formula & space group & system & method & remark & result \\
\hline
LuYS3 & Pnma & (121) surface & r2SCAN+rVV10 & - & IP 6.08 eV \\
LuSbSe$_{3}$ & C2/c & (110) slab, slab: large & the study of adsorption in HSE06 (starting from r2SCAN+rVV10's structures) & - & ΔE$_{ads}$(CO) at the HSE06 level -0.41 eV \\
LuP2O2N3 & P21/c & - & HSEsol & - & atomic volume 10.9 Å3/atom \\
Ge$_{3}$NbSc$_{4}$ & I4/mcm & (100) slab & LDA & - & workfunction 3.86 eV \\
ordered Na$_{0.5}$Li$_{0.5}$SnN & Cm & - & HSE06 & - & calculated direct band gap 2.27 eV \\
Co$_{7}$Ge$_{2}$ & P$\bar{3}$m1 & (11$\bar{2}$0) slab & r2SCAN & - & specific surface energy 1.76 J m⁻² \\
GaSbTeZn & Pmm2 & - & r2SCAN+rVV10 & - & atomic volume 28.3 Å3/atom \\
LiNbO2 & P63/mmc & - & r2SCAN & - & theoretical density 5.75 g/cm³; cohesive energy per atom 6.02 eV atom⁻¹ \\
LuMoN3 & C2/c & - & r2SCAN & - & formation energy per atom -1.08 eV atom⁻¹ \\
KCa2W2ReO12 & C2/c & - & r2SCAN & - & total magnetic moment per atom 0.00 μB/atom \\
C$_{37}$W$_{35}$ & Cm & - & r2SCAN & - & atomic volume 10.4 Å3/atom \\
La$_{15}$MoO$_{16}$S$_{8}$Se$_{4}$ & Pmm2 & - & HSE06 & - & calculated energy band gap 2.19 eV \\
Hf8O15F2 & P-1 & - & r2SCAN & - & atomic volume 11.5 Å3/atom \\
Mg9Zn2GaSe12 & Cm & (100) surface & r2SCAN & may be polar & specific surface energy 0.50 J m⁻² \\
B$_{7}$Cu$_{16}$In$_{8}$Se$_{32}$Y & P$\bar{4}$ & - & r2SCANh & - & formation energy per atom -0.45 eV atom⁻¹ \\
ClCu$_{16}$InSe$_{24}$Sn$_{7}$Te$_{7}$Zn$_{8}$ & Cm & - & HSEsol & - & theoretical density 5.75 g/cm³ \\